MgSb2O4 (P4_2/mbc, no. 135) was studied in DFT-r2SCAN, where its r2SCAN electronic dielectric constant equals 4.21. Within DFT-r2SCAN, NbSr2TlO6 (P2_1/c, no. 14) is found to have a r2SCAN electronic dielectric constant of 4.99. SnCs2ICl3 (Cm, no. 8) was studied in DFT-r2SCAN, where its r2SCAN electronic dielectric constant equals 3.60. Within DFT-r2SCAN, delafossite ScAgO2 is found to have a r2SCAN electronic dielectric constant of 5.40. TlC4N3 (P-1, no. 2) was studied in DFT-r2SCAN, where its r2SCAN electronic dielectric constant equals 3.04. Within DFT-r2SCAN, Cu2Li2Na2Se3 (I4mm, no. 107) is found to have a r2SCAN electronic dielectric constant of 5.68. NaAuSe (Pnma) was studied in DFT-r2SCAN, where its r2SCAN electronic dielectric constant equals 5.98. Within DFT-r2SCAN, Al2InNaTe4 (I422, no. 97) is found to have a r2SCAN electronic dielectric constant of 9.27. Within DFT-r2SCAN, SnCsI2Cl (Pmc2_1, no. 26) is found to have a r2SCAN electronic dielectric constant of 5.73. GeNF (Pca2_1, no. 29) was studied in DFT-r2SCAN, where its r2SCAN electronic dielectric constant equals 3.37. Within DFT-r2SCAN, LiSr2BeB3O8 (P2_1/c, no. 14) is found to have a r2SCAN electronic dielectric constant of 2.69. Within DFT-r2SCAN, Li2HfI6 (P-31m) is found to have a r2SCAN electronic dielectric constant of 5.09. Within DFT-r2SCAN, AlCaSiH (P3m1, no. 156) is found to have a r2SCAN electronic dielectric constant of 12.10. Within DFT-r2SCAN, AlNa3As2 (Ibam, no. 72) is found to have a r2SCAN electronic dielectric constant of 6.43. Within DFT-r2SCAN, NaIO2F2 (Cmcm, no. 63) is found to have a r2SCAN electronic dielectric constant of 2.60. CuLuPbSe2S (Cmcm, no. 63) was studied in DFT-r2SCAN, where its r2SCAN electronic dielectric constant equals 10.26. OsSb2 (Pnnm, no. 58) was studied in DFT-r2SCAN, where its r2SCAN electronic dielectric constant equals 18.19. Within DFT-r2SCAN, CuNa2P (Cmcm, no. 63) is found to have a r2SCAN electronic dielectric constant of 8.87. Within DFT-r2SCAN, Ca4LiB3N6 (Im-3m, no. 229) is found to have a r2SCAN electronic dielectric constant of 4.10. Within DFT-r2SCAN, InAlS3 (Cc) is found to have a r2SCAN electronic dielectric constant of 5.24. Within DFT-r2SCAN, InGaTeO6 (P312) is found to have a r2SCAN electronic dielectric constant of 3.94. Within DFT-r2SCAN, beta-TaON is found to have a r2SCAN electronic dielectric constant of 7.90. Within DFT-r2SCAN, Cd2P3Cl (C2/c, no. 15) is found to have a r2SCAN electronic dielectric constant of 7.70. cubic elpasolite YNaCs2F6 was studied in DFT-r2SCAN, where its r2SCAN electronic dielectric constant equals 2.19. Sn2Cs2O3 (R3m, no. 160) was studied in DFT-r2SCAN, where its r2SCAN electronic dielectric constant equals 3.79. Cs2LiPS4 (Fddd) was studied in DFT-r2SCAN, where its r2SCAN electronic dielectric constant equals 3.17. La2O2Te (I4/mmm, no. 139) was studied in DFT-r2SCAN, where its r2SCAN electronic dielectric constant equals 6.17. Within DFT-r2SCAN, Sc2C3N6 (P6_322, no. 182) is found to have a r2SCAN electronic dielectric constant of 4.33. Within DFT-r2SCAN, RbHg2AsBr2 (P-4m2) is found to have a r2SCAN electronic dielectric constant of 6.70. zircon-type YAsO4 (I41/amd) was studied in DFT-r2SCAN, where its r2SCAN electronic dielectric constant equals 3.34. Within DFT-r2SCAN, NbON (I4_1md, no. 109) is found to have a r2SCAN electronic dielectric constant of 7.98. Within DFT-r2SCAN, Rb2TeO4 (Fd-3m, no. 227) is found to have a r2SCAN electronic dielectric constant of 2.64.